Task: estimate the DFT-r2SCAN result for BaSrTi₂O₆ in Fm-3m, No. 225 ((001) in-plane biaxial strain of +1.5%, no out-of-plane cell relaxation).
Answer: energy relative to the unstrained cell 6.800 meV/atom and mean in-plane stress, positive in tension 6.059 GPa

Q: What does DFT-PBE give for In₂AuCl₃ in P-3m1, No. 164?
A: The energy of formation is -0.49 eV per atom.